Computed values

When the recoil ejection of HfF5 from the surface of rearranged form of fluorinated monoclinic HfO2(-111), with F, then modified (O replaced by 2 F: 1.5 per nm²) (kick along the outward surface normal applied to HfF5 as a unit, bridging ligands included, 2 Hf-O, 1 Hf-F and 5 F-Hf surface bonds, Hf 3.77 Å beneath the topmost atom, 1.31 nm² supercell, T = 0 K) is calculated with r2SCAN molecular dynamics (remark: not checked against measurements), the kinetic energy left in the outward centre-of-mass motion of HfF4 once free of the surface, estimated for a recoil of 21.7 eV is 8.44 eV.